Calculated properties

* (101) surface of α-cristobalite SiO2 at a coverage of 4.9 NH2 nm⁻², reaction N-H* + SiH2(NEt2)2 → N-SiH2(NEt2)* + HNEt2 (first ligand exchange), 1.63 nm² supercell: transition-state theory on HSE06-D3(BJ)//r2SCAN+rVV10 with a ωB97M-V cluster correction (remark: r2SCAN+rVV10 missed its lab check on barriers; the surface is metastable, as it has a lower form) log10 of the rate constant of crossing the barrier in s⁻¹ (from the adsorbed state, 100 °C) -7.3, log10 of the rate constant of crossing the barrier in s⁻¹ (from the adsorbed state, 200 °C) -3.2, log10 of the rate constant of crossing the barrier in s⁻¹ (from the adsorbed state, 300 °C) -0.5, log10 of the rate constant of crossing the barrier in s⁻¹ (from the adsorbed state, 400 °C) 1.4